First-principles data

1. ordered In0.25Ga0.5Al0.25P [#38]: PET-OMat-S (machine-learned potential) mean lattice thermal conductivity at 300 K 30.08 W/(m K), mean lattice thermal conductivity at 300 K with a single isotope of each element 30.60 W/(m K)